DFT results

Ga1 Re4 Ti5 [No. 123] by DFT (r2SCAN) -> shortest Ti–Re bond length 2.62 angstrom, shortest Ti–Ga bond length 2.74 angstrom
Bi2 Ca1 O6 Sn1 [No. 146] by DFT (r2SCAN) -> shortest Sn–O bond length 2.05 angstrom, shortest Bi–O bond length 2.25 angstrom, shortest Ca–O bond length 2.26 angstrom
silicon(IV) oxide (SiO2) [No. 12] by DFT (r2SCAN) -> shortest Si–O bond length 1.60 angstrom
La1 Se4 Sr2 Y1 [No. 10] by r2SCAN+rVV10 -> shortest Y–Se bond length 2.94 angstrom, shortest La–Se bond length 3.02 angstrom, shortest Sr–Se bond length 3.03 angstrom